DFT results

Compound  Space group  System  Functional  Remark  Result
bare ($\bar{1}$11)-oriented monoclinic HfO$_2$ surface  -  ordered monolayer of the carboxylic acid C12H25NO2 (R-COOH → RCOO* + H*, R = 11-aminoundecyl, H* on a surface anion)  BEEF-vdW on rev-vdW-DF2 geometries  not checked against measurements; a small difference, which magnifies errors  ΔE per added molecule (2.29 → 4.58 molecules/nm², ΔE < 0 favorable) -1.8 eV
an O vacancy near the interface of Al2O3 on Si(001)  -  6.7 Å into the amorphous Al2O3 from interface 2, the lower (001) face of Si against Al2O3, at a site bonded to 3 Al  HSE06 hybrid DFT  one site in one model; a lower structure may be missing; this method missed its lab check  energy of the +2/+1 charge transition level above the valence-band maximum of silicon 0.78 eV; trap depth below the Si conduction band, +2/+1 transition 0.34 eV; thermodynamic charge-state transition energy (+2/+1) measured from the valence band top of amorphous Al$_2$O$_3$ 3.67 eV; E$_C$ − E$_t$ (+2/+1, a-Al$_2$O$_3$) 1.77 eV
α-cristobalite SiO2(101) with 4.9 single silanols per nm²  -  loss peak (mostly the O-H stretch of hydrogen-bonded OH bonded to Si) in the infrared difference spectrum (after less before, reacting groups only, field normal to the surface, 20 cm-1 line width) of the step O-HfCl3* + H2S → O-HfCl2(SH)* + HCl (earlier: HfCl4 binds at O-H and loses Cl as HCl), 1.6 nm² cell  r²SCAN+rVV10  such values missed their lab check in r2SCAN+rVV10; the product may have lower forms  harmonic wavenumber 3634 cm^-1
transition state of the gas-phase ligand exchange Ta((CH3)3CN)(N(CH3)2)3 + SiH2I2 → Ta((CH3)3CN)(N(CH3)2)2I + SiH2IN(CH3)2  -  singlet PES, step 2/2  ωB97X-D3(BJ)  -  silicon–nitrogen distance for the bond that the reaction forms 1.87 Å; Mayer bond order of the Si–N bond formed in the reaction 0.78
Si(100)-(2×1), with one H on each dimer atom  -  band of the rock of CH3 bonded to C (mixed with the C-C stretch of CH3 bonded to C; rock of CH3 bonded to N; the lower in wavenumber of 2 such; 3 modes per cell) at the reacting site after the step Si-H* + Hf(NEtMe)4 → Si-Hf(NEtMe)3* + HNEtMe, 1.2 nm² cell  r²SCAN+rVV10  the product may have lower forms  intensity-weighted harmonic frequency ΣI_iω_i/ΣI_i 1078 cm^-1
non-crystalline Al$_2$O$_3$ layer over a non-crystalline InGaZnO$_4$ underlayer  -  Ga atom (bonded to 4 O at 1.80 to 2.01 Å and 1 F at 2.04 Å; bonded to the added F; 5.3 Å into the amorphous InGaZnO4 from the interface) at an O vacancy with added F (charge +1; 6.3 Å into the amorphous InGaZnO4 from the interface) in a stack  PBEsol ΔSCF on HSE06 geometries  atoms' shifts narrowly missed their lab check; one small model of the interface  Ga 2p core-electron binding energy shift (ΔCEBE), zeroed at the interior average of the amorphous InGaZnO$_4$ film without the defect 0.41 eV; initial-state contribution to the Ga 2p core-level shift relative to the mean line position inside defect-free amorphous InGaZnO$_4$ 0.36 eV; screening contribution to the Ga 2p binding-energy shift with respect to the average inside the a-InGaZnO$_4$ without the defect 0.05 eV
Cu  Fm$\bar{3}$m, no. 225  Co_Cu–Mn_Cu defect pair, 108 sites, pair separation 4.38 Å, site-to-site distance 4.37 Å, 2 host atoms adjacent to both, ferromagnetic (parallel) spins  r2SCAN meta-GGA  this method missed its lab check on indium's pairs in Cu and Ag; a lower filling of the d orbitals may be missing  E$_{bind}$ (> 0 attractive, < 0 repulsive) 0.014 eV
bare Au(111)  -  ordered monolayer of the alkyne C6H10 (R-C≡CH → RCC* + ½ H2, R = butyl), 4.58 molecules per nm², 1 per cell  BEEF-vdW on rev-vdW-DF2 geometries  not checked against measurements; without the herringbone reconstruction  energy change per molecule on reaction of the gas with the uncoated surface (negative if energy is released) 0.44 eV; substrate work function before coating 5.34 eV
pristine Ir(111)  -  Cl atom (bonded to W) of intact adsorbed WOCl4, surface coverage 0.98 nm⁻²  PBEsol ΔSCF on r²SCAN+rVV10 geometries  not checked against measurements; partly dissociated, with a bond stretched by over 18%; at best metastable, as a reacted form is lower; a charge-transfer final state, so the main line may lie higher  ΔBE(Cl 2p3/2) vs. Cl bonded to W in WOCl$_4$(g) (adsorbate-free surface work function Φ added) -2.23 eV
aqueous [Sn(C2H3O2)(OH)4(H2O)]⁻  -  octahedral, singlet, ligand bound by 1 carboxyl O; ligand, in any protonation state: acetate  B3LYP-D4/C-PCM with no outer waters  -  Sn–O(carboxyl) bond length 2.176 Å; shortest Sn–OH bond length 2.043 Å; greatest tin–oxygen distance to coordinated OH⁻ 2.048 Å; Sn–O(H2O) bond length 2.277 Å
Al replacing In, plus added F, near the interface of an amorphous HfO$_2$ layer on amorphous In$_2$O$_3$  -  at a depth of 6.7 Å in amorphous In$_2$O$_3$ from interface 1  TASK  one site in one model; a metastable level in HSE06; the glass itself may hold the carrier; includes a wider rearrangement of the stack; the same calculation in HSE06 missed its lab check  thermodynamic charge-state transition energy (0/-1) measured from the valence band top of amorphous In$_2$O$_3$ 0.59 eV
WC  P$\bar{6}$m2, no. 187  freestanding 0.71 nm thick membrane with (0001) surface orientation, made, 5-atomic-layer slab, W termination on both surfaces, ordered N overlayer adsorbed on the upper one at a coverage of 6.8 atoms/nm²  r2SCAN meta-GGA  not checked against measurements  adsorption energy per N atom relative to ½ N$_2$ (negative = bound, no ZPE) -1.94 eV
wet-chemical scission of the organosilicate low-k model compound Si(OSiH$_3$)(CH$_3$)$_2$–OSiH$_3$ at its Si–O bond by HF$_2$⁻ plus NH$_4$⁺ in aqueous medium  -  associative reaction path, 1 M etchant as a preformed complex, 3 added explicit waters  ωB97M-V/SMD//B3LYP-D4  this method missed its lab check  gas-phase electronic energy component of the Gibbs free energy of activation at 25 °C -10.5 kJ mol⁻¹; continuum solvation contribution to the Gibbs energy of activation at 25 °C 23.4 kJ mol⁻¹; vibrational zero-point term in the activation Gibbs energy at T = 25 °C 8.7 kJ mol⁻¹; ΔH‡_thermal (25 °C, excl. ZPE) -2.4 kJ mol⁻¹; entropic barrier −TΔS‡ at 25 °C 58.5 kJ mol⁻¹
amorphous oxide of In and Ga in the atomic ratio 1:1  -  Ga atom (bonded to 4 O; to 5 O without the defect; 2.18 Å from the defect) at an O vacancy (charge +2; the missing O was bonded to 3 Ga; nearest metals Ga at 2.2 Å, Ga at 2.2 Å, Ga at 2.8 Å, Ga at 2.9 Å and Ga at 3.5 Å)  r2SCAN meta-GGA  not checked against measurements; a learned potential made the glass; without the cell's charged background, about 0.2 eV higher per unit of positive charge; with the core hole its sign may differ  initial-state Ga 1s core-level shift (CLS) from the mean Ga binding energy in the defect-free film 0.59 eV; Ga 1s binding energy shift without final-state effects, relative to the same atom in the absence of the defect 0.32 eV
α-Al2O3  R-3c  Hf on Al's site next to Mg on Al's site, charge -1, spin 1/2, about C3 symmetry, nucleus: Hf with 6 O at 2.05 to 2.14 Å, part of the defect and with the most spin  HSE06 hybrid DFT  -  net spin within the atom's Voronoi cell 0.622 electrons; N$_s$↑ − N$_s$↓ in the atom's PAW sphere 0.006 electrons; atomic p spin population ρ$_p$ (PAW sphere) 0.007 electrons; d contribution to the site's PAW-sphere spin magnetisation 0.556 electrons
AlH2(C5H5)(ads) → AlH(C5H5)(ads) + H(ads) on RuAl(110) with mixed Al/Ru termination  -  -  harmonic transition-state theory on RPBE//rev-vdW-DF2  -  common logarithm of the reaction probability per molecule striking the surface from the gas at 300 °C 0.0
a free-standing (110) film of 8 cation layers cut from cubic (fluorite, Fm-3m) CeO2  -  with 2 HCl taken up on each face per 42 Å² cell  r²SCAN on r²SCAN+rVV10 geometries  not checked against measurements  surface energy per unit area (mean of both faces, relative to the crystal and free HCl at 0 K) -0.03 J/m^2; energy referenced to the cubic fluorite bulk (Fm-3m) and gaseous HCl at 0 K -9.6 meV per cation; integral adsorption energy per HCl, starting from the uncovered film (negative for exothermic uptake) -1.620 eV
bare cubic TaN(100), distorted  -  Co atom (bonded to 4 C, and to N and 2 Ta of the surface) of intact adsorbed CoCp2, coverage 0.65 per nm²  PBEsol ΔSCF on r²SCAN+rVV10 geometries  not checked against measurements; the thin slab distorts; the surface is metastable, as it has a lower form; partly dissociated, with a bond stretched by over 18%; the slab is probably too thin, so it may be 0.4 eV off; less sure for a transition metal in a compound  core-level Co 2p3/2 binding-energy shift (relative to Co bonded to 7 C in gaseous CoCp(CO)2, after adding the adsorbate-free surface's work function) -4.89 eV
NbAl$_3$  I4/mmm, no. 139  point defect $\mathrm{S_{i}}$, energetically preferred site, S with 3 Al and 2 Nb neighbors, H$_2$S as the S source, H$_2$ released  r²SCAN+rVV10 on rescaled r²SCAN geometries  not checked against measurements  solution energy without ZPE correction 3.92 eV; solution energy including r2SCAN zero-point energy 3.87 eV
rhombohedral LaAlO$_3$  R$\bar{3}$c, no. 167  point defect $\mathrm{Ar_{i}}$  HSE06 hybrid DFT  -  d$_{NN}$(Ar–Al) at q = +2 2.25 Å; d$_{NN}$(Ar–O) at q = 0 2.32 Å
gas-phase abstraction Co(Me-amd)2 + H → Co(CH3NC(CH2)NCH3)(Me-amd) + H2  -  Me-amd: N,N'-dimethylacetamidinate  ωB97M-V//ωB97X-D3(BJ)  this method missed its lab check on activation energies  activation enthalpy at 298 K (from separated reactants, quintet path) 33.8 kJ/mol
SiMe3Cl adsorbed on bare anatase TiO2(001)  -  molecularly adsorbed at 0.78 per nm²  ωB97M-V//r²SCAN+rVV10  not checked against measurements; the real surface's reconstruction is left out; the surface is metastable, as it has a lower form; at best metastable, as a reacted form is lower in r2SCAN+rVV10  adsorption energy (negative if bound) -0.77 eV
the reaction HCN* → CH* + N* on Si-terminated NbSi2(10-12) precovered with 2.0 N per nm²  -  1.53 nm² cell  RPBE//rev-vdW-DF2  not checked against measurements; the surface itself rearranges; the search may have missed a lower arrangement of the layer  reaction energy relative to isolated adsorbed species, without coadsorbate interactions -0.74 eV
diffusion of Nb along the Mo(110)–TiN(111) coincidence boundary, TiN being Ti-terminated  -  14:13 surface unit cells, twist angle 0.8°, in-plane strain in TiN of 0.2% and -2.7%  DFT (PBEsol)  the same calculation in r2SCAN missed its lab check; an idealized interface  activation energy Q for diffusion parallel to [$\bar{1}$11], incl. any defect formation 4.18 eV; activation energy Q for diffusion parallel to [1$\bar{1}$2], incl. any defect formation 4.18 eV; change in diffusion activation energy from bulk to boundary (direction of lowest activation energy) -0.09 eV; ΔQ + E$_{seg}$ for the direction of lowest activation energy, with ΔQ = Q$_{gb}$ − Q$_{bulk}$ -0.03 eV
AlN  -  ($\mathrm{H_{i}}$ + $\mathrm{Y_{Al}}$) complex, charge state +1, Cs symmetry  r2SCAN meta-GGA  -  length of the defect's H-N bond 1.022 Å; H···N distance from the defect H atom to the nearest acceptor it points toward 2.108 Å; net integrated spin magnetization 0 Bohr magnetons
step (CH$_3$)$_3$CNH$_2$* → CH$_3$C(CH$_2$)(CH$_3$)NH$_2$* + H* on hfac-precovered Ru(0001) (1.3 hfac/nm²)  -  1.59 nm² cell, hfac: hexafluoroacetylacetonate  harmonic transition-state theory on optB88-vdW//rev-vdW-DF2  the same calculation in rev-vdW-DF2 missed its lab check on clean surfaces' barriers; any barrier to entering the layer is left out; may be too fast, as any rise to the separated fragments isn't counted  log10(s$_r$) at 300 °C, with s$_r$ the reactive sticking coefficient without blocking by the layer 0.0
aqueous cleavage of the Ge-Ge bond of Ge(OGeH3)2(GeH3)-GeH3 (a cluster model of germanium under its native oxide) by water  -  associative reaction in pure water with 3 more waters included explicitly  LC-ωPBE-D3(BJ)/SMD//B3LYP-D4  this method missed its lab check; the change with temperature is unreliable; ωB97M-V's barriers for Ge and SiGe are far above those from measured etch rates  log10 of the Eyring rate constant per bond (s⁻¹) in pure water at 80 °C -10.9; log10 of the Eyring rate constant per bond (s⁻¹) in pure water at 160 °C -8.3
amorphous oxide of In and Ga in the atomic ratio 3:1  -  In atom (bonded to 6 O at 2.08 to 2.29 Å), no defects, quench #5  r²SCAN with semicore states  such values missed their lab check, which had only other elements; a learned potential made the glass  ¹¹⁵In quadrupole coupling C_Q (eQV_zz/h) 318 MHz
beta-Ga2O3  C2/m  Tc on Ga's site, charge +3, spin 1/2, on the Ga site with 4 O at a mean 1.84 Å, about Cs symmetry, nucleus: Tc with 4 O at 1.73 to 1.76 Å, part of the defect and with the most spin  HSE06 hybrid DFT  not checked against measurements  quadrupole coupling constant C$_Q$ of ⁹⁹Tc -18.7 MHz; electric field gradient asymmetry parameter 0.52
ZnO  -  vanadium on the Zn site, overall spin moment 1 μB when the defect charge is +2, 2 μB when it is +1  HSE06 hybrid DFT  -  mass-weighted structural difference ΔQ = (Σ m$_i$ ΔR_i²)^½ between charge states +2 and +1 1.65 amu^½ Å; maximum atomic displacement between charge states +2 and +1 0.12 Å
reaction Ni(CH2CHCH2)Cp(g) + 88/5 O3(g) → Ni(s) + 8 CO2(g) + 17/5 H2(g) + 88/5 O2(g) + 8/5 H2O(g)  -  -  RPBE//rev-vdW-DF2  this method missed its lab check, putting depositions too far uphill  ΔE$_{rxn}$ (electronic) -62.08 eV; free energy of reaction, ΔG$_r$, at 200 °C and a partial pressure of 1 bar for each gas -70.12 eV; free energy of reaction, ΔG$_r$, at 300 °C and a partial pressure of 1 bar for each gas -71.75 eV; free energy of reaction, ΔG$_r$, at 400 °C and a partial pressure of 1 bar for each gas -73.35 eV
a Si vacancy near the interface of Si4O5N2 on Si(001)  -  2.1 Å into the Si from interface 1, at a site bonded to 4 Si  TASK  one site in one model; shallow levels aren't counted; a nearby site is lower; a lower state of another sort isn't counted; a broken-symmetry spin state  equilibrium trap charge state with E$_F$ at E$_v$ of Si 1 e; stable defect charge at the n-type limit of the Si gap (E$_F$ = E$_{CBM}$) -1 e